Al–Sc co-doped polar o-phase Hf0.5Zr0.5O2 (Pca2_1) with Al on 3.12% and Sc on 3.12% of cation sites, compensated by vacancies on 1.56% of O sites, relaxed lattice parameters and positions (zero stress), one Hf15Zr15AlScO63 SQS, no configurational averaging by HSE06 (remark: not checked against measurements) -> average ion-clamped dielectric constant ε_∞ 4.46
tetragonal (P42/nmc) phase of ZrO2 doped with La on 12.5% of cation sites, with 3.12% of the O sites vacant for charge compensation, film constrained in plane to the (111) net of the polar phase, biaxially strained by -2%, own lowest-energy orientation, alloy modeled by one Zr28La4O62 SQS by r²SCAN+rVV10 (remark: not checked against measurements; the tetragonal cell is distorted, and is tetragonal only on average) -> average ion-clamped dielectric constant ε_∞ 4.98
tetragonal (P42/nmc) phase of ZrO2 doped with Ba on 3.12% of cation sites, with 1.56% of the O sites vacant for charge compensation, film constrained in plane to the (001) net of the polar phase, biaxially strained by -2%, own lowest-energy orientation, alloy modeled by one Zr31BaO63 SQS by r²SCAN+rVV10 (remark: not checked against measurements) -> average ion-clamped dielectric constant ε_∞ 5.06
Hf0.5Zr0.5O2 in the tetragonal P42/nmc phase with 6.25% silicon substitution on the cation sublattice, film constrained in plane to the (111) net of the polar phase, biaxially strained by 0%, own lowest-energy orientation, alloy modeled by one Hf15Zr15Si2O64 SQS by LDA (remark: not checked against measurements; the tetragonal cell is distorted, and is tetragonal only on average) -> average ion-clamped dielectric constant ε_∞ 5.21
tetragonal (P42/nmc) phase of Hf0.5Zr0.5O2 doped with Bi on 18.8% of cation sites, with 4.69% of the O sites vacant for charge compensation, relaxed lattice parameters and positions (zero stress), one Hf13Zr13Bi6O61 SQS, no configurational averaging by HSE06 (remark: not checked against measurements; the tetragonal cell is distorted, and is tetragonal only on average) -> average ion-clamped dielectric constant ε_∞ 4.81
zirconium-substituted P21/c HfO2 (75% of cation sites) with the dopants filling adjacent cation planes in turn, the planes stacked along the polar phase's b axis, Zr24Hf8O64 supercell, cell shape and volume relaxed to zero stress by HSE06 (remark: not checked against measurements) -> average ion-clamped dielectric constant ε_∞ 4.45
monoclinic (P21/c) ZrO2 with Tb on 6.25% of the cation sites and compensating vacancies on 1.56% of the O sites, stress-free, one quasi-random Zr30Tb2O63 cell by LDA (remark: not checked against measurements) -> average ion-clamped dielectric constant ε_∞ 5.20
tetragonal (P42/nmc) phase of HfO2 doped with Al on 6.25% of cation sites, with 1.56% of the O sites vacant for charge compensation, film constrained in plane to the (111) net of the polar phase, biaxially strained by -2%, own lowest-energy orientation, alloy modeled by one Hf30Al2O63 SQS by r2SCAN (remark: not checked against measurements; the tetragonal cell is distorted, and is tetragonal only on average) -> average ion-clamped dielectric constant ε_∞ 4.59
tetragonal (P42/nmc) phase of Hf0.5Zr0.5O2 doped with Mg on 3.12% of cation sites, with 1.56% of the O sites vacant for charge compensation, film constrained in plane to the (001) net of the polar phase, biaxially strained by +1%, own lowest-energy orientation, alloy modeled by one Zr16Hf15MgO63 SQS by LDA (remark: not checked against measurements; the tetragonal cell is distorted, and is tetragonal only on average) -> average ion-clamped dielectric constant ε_∞ 5.25
HfO2 in the tetragonal P42/nmc structure with Gd replacing 6.25% of the cations and F replacing 3.12% of the anions, relaxed lattice parameters and positions (zero stress), one Hf30Gd2O62F2 SQS, no configurational averaging by LDA (remark: not checked against measurements; the tetragonal cell is distorted, and is tetragonal only on average) -> average ion-clamped dielectric constant ε_∞ 5.08
Bi-substituted m-phase HfO2 (P21/c) with a Bi cation fraction of 12.5% and a compensating O-vacancy fraction of 3.12%, relaxed lattice parameters and positions (zero stress), one Hf28Bi4O62 SQS, no configurational averaging by r2SCAN (remark: not checked against measurements) -> average ion-clamped dielectric constant ε_∞ 4.69
tetragonal (P42/nmc) ZrO2 co-doped with 3.12 at.% Sr and 3.12 at.% Mo (cation basis), relaxed lattice parameters and positions (zero stress), one Zr30SrMoO64 SQS, no configurational averaging by r²SCAN+rVV10 (remark: not checked against measurements) -> average ion-clamped dielectric constant ε_∞ 5.10